DFT results

compound  space group  functional  result
intermetallic NiCu3  No. 139  r2SCAN  nearest neighbours (Cu–Cu) 2.49 Å; nearest neighbours (Ni–Cu) 2.49 Å
B2 PdIn  -  r2SCAN  nearest neighbours (Pd–In) 2.83 Å